Simulation summary

compound; symmetry; functional; ρ [g/cm^3]; energy relative to competing phases [meV/atom]; cohesive energy per atom [eV per atom]; N(EF) [per eV per atom]
Mg2In3Te5; Immm; r²SCAN+rVV10; 6.03; 60; 3.02; 0.28